Simulation summary

Task: estimate the r2SCAN meta-GGA result for a V<sub>As</sub><sup>0</sup> center (site 3 of 3) in GaAl<sub>5</sub>PAs<sub>5</sub> (R3) (cell size N<sub>atoms</sub> = 24).
Answer: mean radial shift ⟨Δr⟩ of the defect's first neighbours (negative if inward) -0.180 angstrom and maximum host-atom displacement Δr<sub>max</sub> 0.282 angstrom

Task: estimate the r2SCAN meta-GGA result for ScPt<sub>2</sub>Zn<sub>3</sub> (P6/mmm).
Answer: unit-cell parameter a 5.108 angstrom and c-axis length 4.276 angstrom

Task: estimate the r2SCAN meta-GGA result for the (001) facet of TiTa<sub>5</sub>W<sub>6</sub> (Immm) (13.6-Å-thick slab).
Answer: workfunction 4.89 eV

Q: What does HSE12s give for a sheet of VSe5 (Cmcm) (1 layer)?
A: The magnetic moment per atom is 0.17 μB/atom.

Q: What does r2SCAN+rVV10 give for the (10-10) facet of Ca<sub>2</sub>Cu<sub>3</sub>Zn (P6<sub>3</sub>/mmc) (13.8-Å-thick slab)?
A: The γ<sub>surf</sub> is 0.87 J/m^2.

Task: estimate the MACE-MPA-0 (machine-learned potential) result for a Ni<sub>Au</sub> center in La<sub>2</sub>Au (Pnma) (1 out of 8).
Answer: energy of substitution 1.06 eV

Task: estimate the rMS-RPBEl result for an ultrathin sheet of Ge<sub>2</sub>SbSe<sub>3</sub> (P2<sub>1</sub>/m) (2-layer slab).
Answer: density of electronic states g(E) within roughly 0.2 eV on either side of the Fermi level 0.202 states/eV per atom

Q: What does r2SCAN meta-GGA give for the (110) facet of Sc<sub>5</sub>IrNi<sub>4</sub> (P4/mmm) (6.6-Å-thick slab)?
A: The workfunction is 3.74 eV.

Q: What does r2SCAN meta-GGA give for an Al<sub>Mg</sub> center in MgCdZn<sub>2</sub>O<sub>4</sub> (P-42m) (1 out of 4)?
A: The calculated largest energy gap near the Fermi level is 1.258 eV and the calculated gap between the highest occupied and lowest unoccupied levels is 0.000 eV.

Q: What does LC-ωPBE give for a Te<sub>Br</sub> center (site 1 of 2) in Cs<sub>4</sub>AuBr<sub>3</sub> (Cmmm) (1 out of 12)?
A: The net spin magnetic moment per cell is 1 μ_B.

Q: What does HSE06 hybrid DFT give for an O<sub>i</sub><sup>0</sup> center in Hf<sub>5</sub>Zr<sub>3</sub>N<sub>2</sub> (C2/c) (vs. pure elements, 40 atoms/cell) (remark: doubtful: it includes the strain energy of another functional's geometry)?
A: The defect formation enthalpy ΔH<sub>f</sub> is -5.37 eV.

Task: estimate the r2SCAN+D3(BJ) result for Pt<sub>2</sub>Se<sub>3</sub>Te (P1).
Answer: density of electronic states g(E) within roughly 0.4 eV on either side of the Fermi level 0.271 states/eV per atom

Task: estimate the r2SCAN meta-GGA result for Sr4CaB3PN5 (P4/mmm) (close pair) (remark: doubtful: the cells may differ in a second way, such as a distortion that only some of them made, so their differences needn't come from the stated change).
Answer: pair interaction energy (negative = attractive) 1.871 eV

Task: estimate the r2SCAN meta-GGA result for Cs<sub>3</sub>RbTl<sub>2</sub>Cl<sub>10</sub> (Pmm2).
Answer: atomic volume 36.3 Å³ per atom

Task: estimate the HSE06 hybrid DFT result for a Fe<sub>Ti</sub> center (site 2 of 2) in HfTi<sub>2</sub>SiO<sub>8</sub> (Cmm2) (1 out of 4).
Answer: calculated gap between the highest occupied and lowest unoccupied levels 1.662 eV, net spin magnetic moment per cell 4 μ_B and largest atomic spin magnetic moment 3.396 μ_B

Task: estimate the DFT-LDA result for a V<sub>Y</sub><sup>0</sup> center (site 1 of 2) in Y<sub>3</sub>Ag<sub>2</sub>Si<sub>4</sub> (C2/m) (cell size N<sub>atoms</sub> = 27).
Answer: density of electronic states g(E) within roughly 0.4 eV on either side of the Fermi level 0.400 states/eV per atom

Q: What does DFT (PBEsol) give for a neutral Y vacancy (next to 3 S and 3 Se) in Y8PSe4S3 (R-3m) (32-atom cell, from the pure elements)?
A: The defect formation enthalpy ΔH<sub>f</sub> is 1.58 eV.

Q: What does AM05 give for the (100) facet of Cd<sub>3</sub>SnSe<sub>4</sub> (I-42m) (6.2-Å-thick slab) (remark: doubtful: it includes the strain energy of another functional's geometry)?
A: The γ<sub>surf</sub> is 0.54 J/m^2.

Task: estimate the DFT (PBEsol) result for a Ca<sub>Pt</sub><sup>0</sup> center in CaLaPt<sub>2</sub>Ni<sub>6</sub>B<sub>2</sub> (P6/mmm) (cell size N<sub>atoms</sub> = 36) (remark: doubtful: the average over energy may be far from the value at the Fermi level itself, and can even change the other way).
Answer: density of electronic states g(E) within roughly 0.4 eV on either side of the Fermi level 0.394 states/eV per atom

Task: estimate the PET-OMat-S (machine-learned potential) result for a V<sub>P</sub><sup>0</sup> center (site 1 of 3) in In<sub>6</sub>P<sub>5</sub>As (Pmm2) (vs. pure elements, 24 atoms/cell).
Answer: defect formation enthalpy ΔH<sub>f</sub> 2.17 eV

Task: estimate the r2SCAN meta-GGA result for Ni substituting for Co (11-fold site) in MnCo6P4 (P-6m2) (8.33% Ni).
Answer: density of electronic states g(E) within roughly 0.4 eV on either side of the Fermi level 0.480 states/eV per atom, spin polarisation near the Fermi level -23.07 %, net spin magnetic moment per cell 9.241 μ_B and largest atomic spin magnetic moment 3.962 μ_B

Task: estimate the DFT-LDA result for a Ge<sub>P</sub> center in AlB<sub>4</sub>N<sub>3</sub>P<sub>2</sub> (Imm2) (1 out of 10) (remark: doubtful: it includes the strain energy of another functional's geometry).
Answer: energy of substitution 3.24 eV

Task: estimate the DFT (PBEsol) result for the (111) facet of Sc<sub>6</sub>Sn<sub>2</sub>N (Fm-3m) (10.3-Å-thick slab).
Answer: γ<sub>surf</sub> 1.25 J/m^2

Q: What does r2SCAN+rVV10 give for the (100) facet of BaNi<sub>2</sub>Ga<sub>2</sub> (I4/mmm) (6.2-Å-thick slab)?
A: The workfunction is 3.37 eV.